Computed values

When MnCo [No. 221] is calculated with LDA, the electronic DOS in a window of about ±0.2 eV centered on the Fermi energy is 1.085 states/eV per atom, the mean carrier speed at the Fermi energy is 2.745 10⁵ m/s, the spin polarization P close to the Fermi level is 81.43 % and the largest on-site spin moment is 2.543 μB.
We ran r2SCAN on FeI<sub>4</sub> [No. 121] and found that its electronic DOS in a window of about ±0.2 eV centered on the Fermi energy is 0.814 states/eV per atom, its spin polarization P close to the Fermi level is 78.15 % and its largest on-site spin moment is 3.552 μB.